Crystal; Symmetry; Case; Method; Computed direct band gap [eV]
tetragonal In3Ru; P4_2/mnm, no. 136; +3% biaxial strain in the (110) plane, other dimensions held; DFT-PBEsol; 0.423